[rev-vdW-DF2] GeBi2Sb2Te7 (space group P3m1), -1.5% biaxial strain in the (0001) plane: hole effective mass (harmonic mean over directions) = 0.065 m0, energy relative to the unstrained structure = 3.203 meV atom⁻¹, average in-plane stress (tensile positive) = -1.055 GPa
[LDA] GaAlB2N4 (space group Amm2), +1% uniaxial strain along [100]: hole effective mass (harmonic mean over directions) = 0.624 m0
[GGA-PBEsol] MgZn2O3 (space group C2/m), +1.6% uniaxial strain along [100]: hole effective mass (harmonic mean over directions) = 1.225 m0, energy relative to the unstrained structure = 1.582 meV atom⁻¹, σ (uniaxial, tension positive) = 3.422 GPa
[AM05] LuTaO4 (space group P2_1) (remark: doubtful): hole effective mass (harmonic mean over directions) = 3.887 m0
[GGA-PBEsol] SnMgSiGeN4 (space group Cm), +2% biaxial strain in the (001) plane (remark: doubtful): hole effective mass (harmonic mean over directions) = 0.636 m0
[GFN1-xTB (tight binding)] WMo3S8 (space group Pmm2), +1.5% biaxial strain in the (010) plane (remark: doubtful: it relaxed to a cell whose proportions differ from the given one's by over 8%): hole effective mass (harmonic mean over directions) = 0.883 m0, energy relative to the unstrained structure = 4.784 meV atom⁻¹, average in-plane stress (tensile positive) = 2.853 GPa
[r²SCAN] WMoS2Te2, 2D form, +2.4% biaxial strain in its plane (remark: doubtful): hole effective mass (harmonic mean over directions) = 4.896 m0
[GGA-PBEsol] CdZn3S4 (space group P3m1), +2% biaxial strain in the (0001) plane, other dimensions held: hole effective mass (harmonic mean over directions) = 0.443 m0, energy relative to the unstrained structure = 7.626 meV atom⁻¹, average in-plane stress (tensile positive) = 3.054 GPa
[GGA-PBE] berlinite AlPO4, +1.2% shear strain between [1-100] and [11-20] (remark: doubtful): hole effective mass (harmonic mean over directions) = 4.029 m0
[GGA-PBEsol] BaSrZrTiO6 (space group P4_2/mmc) (remark: doubtful): hole effective mass (harmonic mean over directions) = 1.201 m0
[GGA-PBEsol] SnSiO4 (space group P21), +5.4% shear strain between [100] and [010] (remark: doubtful): hole effective mass (harmonic mean over directions) = 4.934 m0
[vdW-DF2] SiGe (space group Imm2), -0.5% biaxial strain in the (010) plane: hole effective mass (harmonic mean over directions) = 0.149 m0